At the r2SCAN+rVV10 level, monoclinic ordered Rb1.5K0.5CuP (No. 6) shows a conduction-band density-of-states effective mass of 0.47 m_0, an electron effective density of states (Nc) at 300 K of 8.1e+18 cm^-3, an energy of the next conduction band above the lowest one of 0.36 eV, a hole eff. mass of 3.3 m_0, a valence band DOS mass of 2.9 m_0 and a hole effective density of states (Nv) at 300 K of 1.3e+20 cm^-3.
According to r2SCAN+rVV10, triclinic C12H11NO2S2 (No. 2) has a conduction-band density-of-states effective mass of 5.5 m_0, an electron effective density of states (Nc) at 300 K of 3.3e+20 cm^-3, an energy of the next conduction band above the lowest one of 0.00 eV, a hole eff. mass of 8.6 m_0, a valence band DOS mass of 10 m_0 and a hole effective density of states (Nv) at 300 K of 7.9e+20 cm^-3.